| formula | symmetry | case | method | height relative to the unrelaxed terrace [Å] | d_min(Ag-Cu) [Å] |
|---|---|---|---|---|---|
| Cu | Fm-3m | solute Ag on the (111) surface, unreconstructed, with the A step (close-packed, with a square microfacet), on the vicinal (557) surface with terraces 12.4 Å wide, one Ag per 7.6 Å of step, with Ag in place of a top-layer Cu atom in the terrace's middle | DFT (PBEsol) | 0.23 | 2.58 |